Simulation summary

Within r2SCAN+SOC, the (11-20) surface plane of Al2InPSb2 (space group No. 156) (6.4 Å film) is found to have an ionization energy of 5.18 eV.
The (010) surface plane of Br4I2Rb2Ti (space group No. 12) (3.7 Å film) was studied in PET-OMAD-S (machine-learned potential), where its surface energy equals 0.08 J m⁻².
The (001) surface of Y4CTe2 (space group C2/m) (14.6 Å film) was studied in PET-OMAD-S (machine-learned potential), where its surface energy equals 0.52 J m⁻².
Within r2SCAN meta-GGA, Nb2Ni9Ti2Zr2 (space group No. 1) is found to have a density of 8.069 g/cm³, an average nearest-neighbor distance ⟨dNN⟩ of 2.486 angstrom, a unit-cell parameter a of 6.003 angstrom, a b-axis lattice constant of 6.031 angstrom, a unit-cell parameter c of 7.057 angstrom and a mean Nb–neighbor distance (12 nearest neighbors) of 2.695 angstrom.
Within DFT (PBEsol), a neutral vacant Pd site in Ca2CuPd2 (space group No. 71) (30-atom cell, from the pure elements) is found to have a formation energy E_f of 1.81 eV.
Within r2SCAN meta-GGA, the (10-11) surface plane of geikielite (MgO3Ti) (space group No. 148) (12.5 Å film) is found to have an ionization energy of 6.50 eV.
Ca substituting for Ba (10-fold site) in Ba2GeBi2 (space group C2/m) (1 in 12) was studied in r2SCAN+D3(BJ)-ATM, where its substitution energy equals 0.82 eV.
CuMoPt2 (space group No. 123) was studied in PET-OMat-S (machine-learned potential), where its Hill-averaged shear modulus GH equals 94.23 GPa, its Young's modulus E in the Hill approximation equals 245.6 GPa, its C11 equals 374.7 GPa, its C12 equals 117.5 GPa, its C13 equals 158.0 GPa and its C33 equals 264.5 GPa.